{"compound": "amorphous HfO2 with 6.7 OH per 100 Å² of surface", "system": "tetrakis(dimethylamido)hafnium adsorbed on a full inhibitor layer of (3-aminopropyl)triethoxysilane (bound by APTES + H* → SiC7H18NO2* + C2H6O; 1.7 per nm²), cell footprint 1.19 nm²", "method": "transition-state theory on r2SCAN+rVV10", "remark": "not checked against measurements; one patch of a glass that a learned potential made; with estimated vibrations", "activation energy for molecular desorption from the Arrhenius equation at 250 °C [eV]": 0.81, "log10 of the frequency factor for molecular desorption in s⁻¹ at 250 °C": 19.1, "log10 k_des (k_des in s⁻¹) for desorption of the intact molecule at 150 °C": 9.4, "log10 k_des (k_des in s⁻¹) for desorption of the intact molecule at 250 °C": 11.3, "log10 k_des (k_des in s⁻¹) for desorption of the intact molecule at 350 °C": 12.5}
{"compound": "bare Ru(0001) surface", "system": "tris(acetylacetonato)ruthenium adsorbed on a full inhibitor layer of (dimethylamino)trimethylsilane (bound by SiMe3(NMe2) → SiC5H14N* + ½ H2; 1.9 per nm²), less one molecule per cell,, cell footprint 1.57 nm²", "method": "transition-state theory on optB88-vdW//r2SCAN+rVV10", "remark": "not checked against measurements; with estimated vibrations", "activation energy for molecular desorption from the Arrhenius equation at 250 °C [eV]": 1.30, "log10 k_des (k_des in s⁻¹) for desorption of the intact molecule at 150 °C": 8.6, "log10 k_des (k_des in s⁻¹) for desorption of the intact molecule at 250 °C": 11.6}
{"compound": "clean (100) surface of TiN", "system": "trihydrido(trimethylamine)aluminium adsorbed, cell footprint 1.16 nm²", "method": "transition-state theory on rev-vdW-DF2//r2SCAN+rVV10", "remark": "not checked against measurements; its electronic state is in doubt", "activation energy for molecular desorption from the Arrhenius equation at 250 °C [eV]": 1.74, "log10 k_des (k_des in s⁻¹) for desorption of the intact molecule at 150 °C": -2.9, "log10 k_des (k_des in s⁻¹) for desorption of the intact molecule at 250 °C": 1.1, "log10 k_des (k_des in s⁻¹) for desorption of the intact molecule at 350 °C": 3.7, "log10 k_des (k_des in s⁻¹) for desorption of the intact molecule at 450 °C": 5.7}